When Ca3PSb (space group Pmmn) is calculated with PBEsol, the lowest photon energy hν with α ≥ 10 μm⁻¹ is 1.590 eV, the reflectivity at 589 nm is 40.48 %, the n(589 nm) is 4.059, the extinction coefficient κ (λ = 589 nm) is 1.298, the n(193 nm) is 1.171 and the extinction coefficient κ (λ = 193 nm) is 1.823.